Computed values

RPA@r2SCAN predicts that Sc2AuCd [P4/mmm] has a ΔE_f of -0.6 eV/atom.

GGA-PBEsol gives the Pt-Ag-In-Ga compound Pt₄Ag₂InGa [P4/mmm, no. 123] (1:1 superlattice) a ΔE_f of -0.3 eV/atom.

r²SCAN predicts that NbMoCN [P-3m1, no. 164] (2:2 superlattice) has a ΔE_f of -0.5 eV/atom.

GGA-PBEsol predicts that KSbSTe [P2₁/m, no. 11] has a ΔE_f of -0.6 eV/atom.

BEEF-vdW gives V4PdIn [Cmmm] (remark: doubtful: it includes the strain energy of another functional's geometry) a ΔE_f of -0.1 eV/atom.

SevenNet-l3i5 (machine-learned potential) predicts that the Sr-Ca-Au-Zn compound SrCaAu₂Zn₂ [Pmc2₁, no. 26] (1:1 superlattice) has a ΔE_f of -0.6 eV/atom.

r²SCAN gives RhPb2 [Cmce] a ΔE_f of -0.1 eV/atom.

rMS-RPBEl gives Ba2CaIn2Sb4 [C2/m] (remark: doubtful: it includes the strain energy of another functional's geometry) a ΔE_f of -0.7 eV/atom.

SCAN predicts that W2RuAg [P4/mmm] (remark: doubtful: it includes the strain energy of another functional's geometry) has a ΔE_f of 0.5 eV/atom.

GGA-PBEsol gives HfZrTi2Ge2 [P21/m] (2 + 2 superlattice) a ΔE_f of -0.8 eV/atom.

rSCAN gives the nickel silicide NiSi₂ [Fm-3m, no. 225] a ΔE_f of -0.3 eV/atom. Measurements on NiSi2 (Fm-3m) find a formation enthalpy of -94.2 kJ/mol (298 K).

r²SCAN gives the Mg-Co-Zn-Cd compound Mg₄Co₂Zn₃Cd₃ [R-3m, no. 166] (2:2 superlattice) (remark: doubtful) a ΔE_f of 0.0 eV/atom.

SevenNet-l3i5 (machine-learned potential) gives the Ta-Nb compound TaNb [R-3m, no. 166] a ΔE_f of 0.2 eV/atom.

MS2 gives Rh2PtTi4 [R-3m] (remark: doubtful: it includes the strain energy of another functional's geometry) a ΔE_f of -0.6 eV/atom.

RPA@r2SCAN predicts that PtAuAg2 [R-3m] (1 + 1 superlattice) has a ΔE_f of 0.0 eV/atom.

r²SCAN gives V2GaC [P63/mmc] a ΔE_f of -0.6 eV/atom.

r²SCAN predicts that B2 PdAl [Pm-3m] has a ΔE_f of -0.9 eV/atom. Experiment gives PdAl (phase not stated) a formation enthalpy of -0.95 eV/atom.

r²SCAN gives the iridium tin sulfide IrSnS [P2₁/c, no. 14] a ΔE_f of -0.5 eV/atom.

r²SCAN gives the Co-Ni compound Co₃Ni [P4/mmm, no. 123] a ΔE_f of 0.0 eV/atom.

optB86b-vdW predicts that the cerium platinum silicide CePtSi [I4₁md, no. 109] (remark: doubtful: it includes the strain energy of another functional's geometry) has a ΔE_f of -1.1 eV/atom.

LDA+SOC gives the La-Ce-Pt compound LaCePt₈ [P4/nmm, no. 129] (2:2 superlattice) a ΔE_f of -0.5 eV/atom.

HSE gives the V-Pt compound V₅Pt [Cmmm, no. 65] a ΔE_f of -0.4 eV/atom.

r²SCAN predicts that the Ti-Ag compound TiAg₃ [Pmmn, no. 59] has a ΔE_f of 0.1 eV/atom.

GGA-PBEsol gives Cs2Cd2SbBi [P4mm] a ΔE_f of -0.4 eV/atom.